Computed values

Within DD-PBE0 on HSE06 geometries, Li_Mg-Na_Mg in magnesium monoxide (MgO) (charge 0, spin 1, about C2v symmetry, nucleus: Mg with 6 O at 2.07 to 2.15 Å, 2.15 Å from the atom with the most spin, mean of 4 alike) (remark: HSE06, which gave the structure, may spread the hole too far) is found to have a quadrupole coupling eQVzz/h of ²⁵Mg of 3.95 MHz and a net spin on the atom (in its Voronoi cell) of -0.006 electrons.